Compound & Symmetry & System & lab value & Functional & Result \\
\hline
HoPd3S4 & Pm-3n & (211) surface & - & r2SCAN & ΔE_O* (r2SCAN) 0.63 eV; energy of adsorption of CO (r²SCAN meta-GGA) -1.51 eV; ΔE(O*) − ΔE(CO*) computed with r2SCAN 2.138 eV \\
zinc sulfide & P6_3mc, no. 186 & (11-22) surface plane & - & r²SCAN+rVV10 & γ_surf 0.79 J/m² \\
cesium mercury manganese chloride (Cs3Hg2MnCl9) & R-3m, no. 166 & - & - & HSE06 & computed energy band gap 2.20 eV \\
rutile (titanium dioxide) & - & - & density = 4.2 g/cm³ (rutile, 293 K), cohesive energy = 6.6 eV per atom (rutile) & r2SCAN & volumetric mass density 4.25 g cm⁻³; formation energy with respect to competing phases 14 meV atom⁻¹; cohesive energy per atom 6.77 eV atom⁻¹ \\
magnesium mercury sulfide (Mg2HgS3) & Cmc2_1, no. 36 & - & - & HSE06 & computed energy band gap 2.98 eV \\
lithium magnesium nitride & Pnma, no. 62 & - & - & r²SCAN+rVV10 & shear modulus of elasticity 87 GPa; E 205 GPa \\
Ti3SnC2 MAX phase & - & - & - & r²SCAN+rVV10 & atomic volume 13.2 Å^3/atom \\
Ag2CuSbTe4 & I-42m, no. 121 & (112) surface plane & - & r²SCAN+rVV10 & γ_surf 0.36 J/m² \\